cadmium zinc sulfide (Cd2ZnS3) (space group #156), Cd-site Hg (site 1 of 2), 1 in 8 | PBE | theoretical widest gap in the density of states around E_F 1.001 eV | theoretical E_gap (HOMO-LUMO) 1.001 eV
MnNiP (space group P-62m), S substituting for P (next to 6 Mn and 3 Ni), 1 in 9 | PBE | electronic density of states near the Fermi level (within about 0.4 eV) 0.685 states/eV per atom | spin polarization ratio near the Fermi energy -35.47 % | net spin magnetisation per cell 21.79 Bohr magnetons | largest single-site spin moment (m_max) 2.426 Bohr magnetons
B4 MgSe, (11-20) surface, 10.5 Å film | optB88-vdW | conduction band minimum below the vacuum level 3.44 eV
yttrium scandium nitride (YSc4N5) (space group #139) | PBEsol | ΔE_f -2.01 eV per atom
Na3PN2O6 (space group #44) | SevenNet-l3i5 (machine-learned potential) | cell volume per atom 14.4 Å³ per atom
BaCaHfZrO6 (space group #82) | PBEsol | ΔE_f -3.40 eV per atom
BiSbSe2Te, freestanding sheet | PBEsol | ionization potential (IP) 5.59 eV
Ga2CO (space group #160), (11-20) surface, 6.6 Å film | r²SCAN | conduction band minimum below the vacuum level 4.98 eV
ordered Si0.75Ge0.25 (space group #115) | PBEsol (remark: doubtful) | enthalpy of mixing ΔH_mix with respect to pure Fd-3m silicon and Fd-3m germanium 14.03 meV/atom
InAlS2O (space group C2) | WC (remark: doubtful: the gap is so narrow that the bands may be inverted) | CBM effective mass 0.12 m0
In2PAs (space group P1) | SCAN | theoretical bandgap 0.35 eV
Zr2TiS3Se3 (space group R3), sheet, 2 layers | PBE+D3(BJ) | cleavage energy 0.47 J m-2